HSE06 on r2SCAN geometries run on InP in F-43m, under a constant hydrostatic pressure of 8 GPa, in tension along [100], other stresses relaxed, stress and strain counted from the hydrostatic state (remark: not checked against measurements; in r2SCAN an instability sets in before the peak) finished: tensile σ_ideal (estimated at r2SCAN ε_peak) = 24.7 GPa
RPBE run on Ge in Fd-3m, periodically ordered alloy containing 1 Ti_Ge per 16 Ge lattice sites, F-43m Ge15Ti cell, zero net charge, [111] tensile loading, transverse and shear stresses relaxed (remark: not checked against measurements; earlier instabilities weren't tested) finished: ideal tensile strength (first maximum of the true stress) = 9.94 GPa, engineering strain corresponding to the ideal tensile strength = 19.1 %, ideal tensile strength change (σ_alloy − σ_host)/σ_host = -8.8 %